Calculated properties

According to CCSD(T)//ωB97M-V, the gas-phase reaction MoOCl4 + NH3 → MoOCl3(NH2) + HCl (remark: not checked against measurements; the barrier from the reactants' complex may be much higher) has an apparent enthalpy barrier of the single step at 298 K, relative to infinitely separated reactants of 60.8 kJ mol⁻¹.

According to CCSD(T)//PBE0-D3(BJ), the gas-phase reaction ZrCp2Me2 + NH3 → ZrCp2Me(NH2) + CH4 (remark: not checked against measurements; the barrier from the reactants' complex may be much higher) has an apparent enthalpy barrier of the single step at 298 K, relative to infinitely separated reactants of 68.4 kJ mol⁻¹.

At the PBE0-D3(BJ) level, the gas-phase reaction Ta(nPr)F4 → TaHF4 + propene (remark: not checked against measurements; the saddle lies below the separated products) shows an enthalpy of activation at 298 K (one step) of 129.7 kJ mol⁻¹ and a ΔS‡ (298 K, 1 bar), one step of -13 J/(mol K).

At the ωB97M-V//PBE0-D3(BJ) level, the gas-phase reaction SeH(OEt) → Se + EtOH (remark: not checked against measurements; the products need a change of spin) shows an enthalpy of activation at 298 K (one step) of 169.0 kJ mol⁻¹, a Gibbs free energy of activation at 298 K and 1 bar (one step) of 170 kJ mol⁻¹, a Gibbs free energy of activation at 500 K and 1 bar (one step) of 171 kJ mol⁻¹ and a Gibbs free energy of activation at 700 K and 1 bar (one step) of 173 kJ mol⁻¹.

According to PW6B95-D3(BJ)//ωB97X-D3(BJ), vapor-phase SiCl<sub>2</sub> insertion into a bond of SiH<sub>2</sub>I<sub>2</sub> producing SiHCl<sub>2</sub>SiHI<sub>2</sub> (remark: the same calculation in ωB97M-V missed its lab check on activation energies) has a H(TS) − H(separated reactants) at 298 K on the singlet (S = 0) surface of 50.6 kJ mol⁻¹.

At the PBE0-D3(BJ) level, the gas-phase reaction Si(NMe2)3(OEt) → Si(NMe2)3(OH) + C2H4 (remark: not checked against measurements) shows an enthalpy of activation at 298 K (one step) of 263.6 kJ mol⁻¹ and a ΔS‡ (298 K, 1 bar), one step of 7 J/(mol K).

At the r2SCAN-D4//PBE0-D3(BJ) level, the gas-phase reaction Mo(NMe2)6 + H2O → Mo(NMe2)5(OH) + HNMe2 (remark: not checked against measurements; the barrier from the reactants' complex may be much higher) shows an apparent enthalpy barrier of the single step at 298 K, relative to infinitely separated reactants of 169.4 kJ mol⁻¹.

According to rev-vdW-DF2//PBE0-D3(BJ), the gas-phase reaction SiH3F → SiHF + H2 (remark: the same calculation in ωB97M-V missed its lab check on main-group barriers) has an activation enthalpy at 298 K (one step) of 241.5 kJ mol⁻¹.